Calculated properties

Within r²SCAN+rVV10, Hg<sub>2</sub>CsBr<sub>4</sub> (P1) is found to have a Bader volume averaged over Cs sites of 40.7 Å³, a Bader volume averaged over Hg sites of 26.7 Å³ and a Bader volume averaged over Br sites of 38.1 Å³.
Within r²SCAN+rVV10, In<sub>2</sub>PbI<sub>2</sub>Br<sub>2</sub> (C2/m) is found to have a theoretical E<sub>g</sub> of 1.6 eV.